Computed values

Task: estimate the DD-RSH-CAM result for a S-on-Sb antisite defect in CdAlSbS [R3m, rhombohedral].
Answer: transition level above valence band (+1/0) 1.23 eV and transition level below conduction band (+1/0) 0.02 eV

Q: What does r2SCAN with HSE06 band edges give for a Dy-on-Sr substitution in SrCuSbOSe₂ [P2₁/m, monoclinic] (remark: 4f levels left out)?
A: The transition level above valence band (+1/-1) is 1.34 eV and the transition level below conduction band (+1/-1) is 0.52 eV.